DFT results

| Compound | Symmetry | Case | Method | Core-level binding energy referenced to the VBM [eV] |
|---|---|---|---|---|
| BiS2 | C2/m | S 2p3/2 core level | DFT-HSE06 | 160.66 |